DFT results

DD-PBE0 on HSE06 geometries predicts that an O–H defect pair (O_{i}–H_{i}) in 4H-silicon carbide (P63mc) (4H phase, S = 1/2 center with net charge 0 e, local symmetry close to C1) (remark: this charge is never the stable one) has a total spin population on the C atoms of 0.29 electrons, a total spin population on the H atoms of 0.01 electrons, a total spin population on the O atoms of 0.01 electrons and a total spin population on the Si atoms of 0.69 electrons.